First-principles data

1. NaLi3B4O8 in P1: DFT (PBEsol) (remark: doubtful: the cell and its end members may not have kept one structure) LiBO2–NaBO2 mixing energy (P21/c endmembers as reference) 17.87 meV atom⁻¹